Calculated properties

PET-OMat-S (machine-learned potential) gives GaBAsSb in No. 160 an atomic volume of 21.0 Å3/atom.
PBE+D3 gives In3SbTe6 in R3m (remark: doubtful: it includes the strain energy of another functional's geometry) a formation energy from the elements of -0.24 eV per atom.
PET-MAD-S 1.6 (machine-learned potential) predicts that Hf2VCN2 in No. 71 ((001) biaxial strain, ε = +1.2%) has an E_strained − E_unstrained of 4.929 meV/atom and an average in-plane stress (σ_xx + σ_yy)/2 (tensile > 0) of 5.861 GPa.
r2SCAN gives In3NP2 in P3m1 a softest optical mode frequency at q = 0 (negative if unstable) of 46.74 cm-1.
PBEsol gives CdZrNi2In in No. 65 (+1% [001] uniaxial strain, lateral dimensions fixed) a nearest-neighbor distance averaged over all atoms of 2.578 Å, a minimum distance from Cd to its nearest neighbors of 2.712 Å and a d_max from Cd to its first coordination shell of 2.736 Å.
PET-MAD-S 1.6 (machine-learned potential) gives Rb4HCl3 in P4/mmm a formation energy from the elements of -1.73 eV per atom.
RPBE predicts that YSi2TaO8 in No. 82 has a direction-averaged hole mass m_h (harmonic mean) of 1.647 m₀.
PBE predicts that SnSi5Ge6 in No. 115 (under +2.25% shear between [110] and [001]) has a nearest-neighbor distance averaged over all atoms of 2.448 Å, a minimum distance from Sn to its nearest neighbors of 2.603 Å and a d_max from Sn to its first coordination shell of 2.622 Å.
LDA predicts that Hf4W3 in Imm2 has a calculated VBM–CBM gap of 0.00 eV.
PBE gives Pb2TiSnO6 in Pmm2 (on the lattice of Pb2ZrSnO6) a direction-averaged hole mass m_h (harmonic mean) of 0.790 m₀.
r2SCAN gives MoSnSe4 in No. 187 (remark: doubtful: it includes the strain energy of another functional's geometry) a formation energy from the elements of -0.32 eV per atom.
PBE+D3(BJ) gives ordered In0.5Ga0.5S0.5Se0.5 in No. 8 a formation energy from the elements of -0.55 eV per atom.
PBE gives cobalt monosilicide in No. 59 a net spin moment of 0.22 μB per atom.
AM05 predicts that NbWTa2Ge8 in No. 47 has a density of electronic states g(E) within roughly 0.4 eV on either side of the Fermi level of 0.281 states/eV per atom.
r2SCAN+rVV10 gives Cd4Te3S in Cm a direction-averaged hole mass m_h (harmonic mean) of 0.247 m₀.
PBE0 gives Hf2Se3Te in Cm (P3m1 order) a calculated VBM–CBM gap of 0.00 eV.